First-principles data

DFT (LDA) predicts that a 2D slab of monoclinic diphosphorus triselenide [P21/c, No. 14] (N = 2 layers) has an electron affinity χ of 3.6 eV.

DFT (LDA) predicts that a (001) slab of elemental silicon (H-terminated 13.6 Å slab) has an electron affinity χ of 4.0 eV.